Simulation summary

Q: What does r2SCAN+rVV10 give for Si replacing Ga (site 1 of 6) in monoclinic Ga<sub>2</sub>STe (Cm, No. 8) (substituted fraction x = 1/18)?
A: The calculated widest DOS gap near the Fermi level E<sub>F</sub> is 1.452 eV and the calculated HOMO-LUMO gap is 0.000 eV.

Task: estimate the PBEsol result for a (110) slab of cubic NaBa<sub>2</sub>RuO<sub>6</sub> (sodium barium ruthenium oxide) (Fm-3m, No. 225) (11.6 Å slab).
Answer: surface energy per unit area 0.64 J/m²

Task: estimate the HSE06 result for monoclinic Ag<sub>4</sub>Ge<sub>2</sub>Hg<sub>2</sub>PS<sub>7</sub> (C2, No. 5) (pair arrangement: intermediate).
Answer: calculated HOMO-LUMO gap 0.000 eV

Task: estimate the HSE06 result for BaScAsO5 (C2/c).
Answer: calculated widest DOS gap near the Fermi level E<sub>F</sub> 4.858 eV and calculated HOMO-LUMO gap 4.858 eV